Simulation summary

r2SCAN predicts that magnesiotaaffeite-2N'2S (Mg$_{3}$BeAl$_{8}$O$_{16}$) has an energy above hull of 24 meV/atom, a cohesive energy of 6.20 eV/atom and a density of 3.60 g/cm³. Experiment gives it a density of 3.6 g/cm³ (taaffeite, single crystal, natural gemstone 2).

r2SCAN predicts that Fe$_{2}$Co$_{5}$SiB$_{2}$ in P4/mbm has a resistivity times mean free path along worst axis of 36.6 ×10⁻¹⁶ Ω m² and a spin polarisation of current of 92 %.